## RhIrCl₆ (space group C2)
r2SCAN+rVV10 results
effective mass of electrons: 3.10 m_0

## Li₃AgBr₄ (space group Pmn2₁)
r2SCAN+rVV10 results
effective mass of electrons: 0.41 m_0

## K₃PS₃ (space group P2₁3)
r2SCAN+rVV10 results
effective mass of electrons: 4.30 m_0

## La₂MgMnSe₅ (space group Cmc2₁)
r2SCAN meta-GGA results
effective mass of electrons: 0.69 m_0

## CsLi₄NbO₅ (space group P-1)
r2SCAN meta-GGA results
effective mass of electrons: 2.60 m_0

## K₂TeSe₄ (space group C2/m)
r2SCAN+rVV10 results
effective mass of electrons: 0.40 m_0

## Ca₂VF₈ (space group C2/m)
r2SCAN+U results
effective mass of electrons: 21.00 m_0

## pyrochlore Er₂V₂O₇
r2SCAN+U results
effective mass of electrons: 0.60 m_0

## Mn₅O₈ (space group C2/m)
r2SCAN+U results
effective mass of electrons: 2.00 m_0

## tin(II) sulfide (SnS) (space group P-1)
r2SCAN+rVV10 results
effective mass of electrons: 0.22 m_0
experiment: SnS (orthorhombic, Pnma): electron mass 0.45 m_e (density-of-states)

## Rb₃Ac₂USe₆ (space group C2/m)
r2SCAN+rVV10 results
effective mass of electrons: 0.53 m_0

## CsAs₄F₁₃ (space group I-4)
r2SCAN meta-GGA results
effective mass of electrons: 2.60 m_0

## TlGe₃TaO₉ (space group P-6c2)
r2SCAN meta-GGA results
effective mass of electrons: 1.20 m_0

## CaLa₂Ta₂N₆ (space group I4/mmm)
r2SCAN meta-GGA results
effective mass of electrons: 0.22 m_0

## Ni₂PdO₄ (space group Cmmm)
r2SCAN+U results
effective mass of electrons: 0.83 m_0

## LiTlS (space group P4/nmm)
r2SCAN+rVV10 results
effective mass of electrons: 0.28 m_0